Computed values

Task: estimate the DD-PBE0 on HSE06 geometries result for the (Y_Zr–Sc_Zr) defect complex in monoclinic ZrO2 (charge -1, spin 1/2, about C1 symmetry, nucleus: O with 1 Sc at 2.15 Å, 1 Zr at 2.18 Å and 1 Y at 2.36 Å, with the most spin) (remark: this charge is never the stable one).
Answer: isotropic ¹⁷O hyperfine coupling a -38.4 MHz, axial ¹⁷O hyperfine coupling b (A∥ = a + 2b) -122 MHz, quadrupole coupling eQVzz/h of ¹⁷O -15.0 MHz and net spin on the atom (in its Voronoi cell) 0.834 electrons

Q: What does DD-PBE0 on HSE06 geometries give for Sc on Hf's site next to Sc on Hf's site in monoclinic HfO2 (space group P21/c) (charge -1, spin 1/2, about C1 symmetry, nucleus: O with 3 Hf at 2.04 to 2.18 Å, 2.71 Å from the atom with the most spin) (remark: this charge is never the stable one)?
A: The isotropic ¹⁷O hyperfine coupling a is -10.4 MHz, the axial ¹⁷O hyperfine coupling b (A∥ = a + 2b) is -8.85 MHz and the net spin on the atom (in its Voronoi cell) is 0.050 electrons.

Task: estimate the DD-PBE0 on HSE06 geometries result for Cl on O's site next to N on O's site in α-Al2O3 (space group R-3c) (charge +1, spin 1/2, about C1 symmetry, nucleus: O with 4 Al at 1.87 to 1.97 Å, 2.81 Å from the atom with the most spin).
Answer: isotropic ¹⁷O hyperfine coupling a -4.62 MHz, axial ¹⁷O hyperfine coupling b (A∥ = a + 2b) -2.57 MHz, quadrupole coupling eQVzz/h of ¹⁷O 2.43 MHz and net spin on the atom (in its Voronoi cell) 0.013 electrons